Crystal & Space group & Case & Method & Work function [eV] & observed \\
\hline
B6 Ru1 Y2 & Pbam & (210) slab & r2SCAN & 3.42 & - \\
Cs2 I1 In2 Sb2 & I4/mmm & (105) slab & r2SCAN+rVV10 & 3.41 & - \\
B6 La1 Lu1 W1 & Pbam & (311) slab & r2SCAN & 3.44 & - \\
B1 Ru6 Zr2 & Fm3̄m & (111) slab & PBEsol & 4.73 & - \\
C2 Hf3 N2 Ta1 & R3̄m & (011̄5) slab & r2SCAN & 3.03 & - \\
Re5 Ti2 W1 & R3̄m & (011̄2) slab & r2SCAN & 3.81 & - \\
As1 S1 Sc1 & P3̄m1 & (0001) slab & r2SCAN & 5.38 & - \\
Sc4HfN5 & Immm & (105) surface & r2SCAN & 2.32 & - \\
Hf1 N3 Ti2 & P3̄m1 & (011̄2) slab & r2SCAN & 2.45 & - \\
Ti2Nb3Cu2 & I4/mmm & (107) surface & r2SCAN & 4.38 & - \\
iron monoaluminide (FeAl) & P4/mmm & (101) slab & r2SCAN & 4.67 & - \\
Fe3Ni & R-3m & (24-61) surface & r2SCAN & 4.16 & - \\
Ga1 O2 Pd1 & P6₃/mmc & (112̄0) slab & r2SCAN & 4.65 & - \\
Fe1 Pd4 & I4/m & (310) slab & r2SCAN & 4.74 & - \\
Co2 Fe1 Si6 & P3̄m1 & (0001) slab & r2SCAN & 5.25 & - \\
Al1 Ir1 Si1 & Cmce & (110) slab & r2SCAN & 4.51 & - \\
manganese tetraboride (MnB₄) & Immm & (121) slab & r2SCAN & 5.05 & - \\
beta″-MgAl₃ & - & (110) slab & r2SCAN & 3.93 & - \\
ZrCr2 & I41/amd & (101) surface & r2SCAN & 3.15 & - \\
La2 Pd3 Si5 & Ibam & (121) slab & r2SCAN & 2.97 & - \\
Cl2 Li1 Na2 & P3̄m1 & (011̄4) slab & r2SCAN+rVV10 & 2.62 & - \\
Li3 Pd1 & Fm3̄m & (110) slab & r2SCAN & 3.20 & - \\
Pt1 Te5 & P2₁/m & (001) slab & r2SCAN+rVV10 & 5.26 & - \\
hexagonal close-packed aluminum & - & (202̄1) slab & r2SCAN & 4.18 & Al (phase not stated): work function = 4.28 eV (polycrystal or average over low-index faces) \\
tritungsten carbide (W₃C) & R3̄c & (101̄4) slab & r2SCAN & 4.20 & - \\
dichromium carbide (Cr₂C) & Pbcn & (111) slab & r2SCAN & 3.76 & - \\
Ac5Pb3Ge & P63/mcm & (0001) surface & r2SCAN & 2.71 & - \\
Ba1 In1 Nb2 O6 & Fm3̄m & (211) slab & r2SCAN & 3.37 & - \\
Bi1 O2 Tm2 & I4/mmm & (001) slab & r2SCAN & 5.35 & - \\
Ni3 Ti1 & P6₃/mmc & (202̄1) slab, spin polarization neglected & r2SCAN & 4.63 & - \\
B1 Ni4 Si1 & Pnma & (001) slab, spin polarization neglected & r2SCAN & 4.91 & - \\
NiAs-type PtBi & P63/mmc & (11-20) surface & r2SCAN & 4.36 & - \\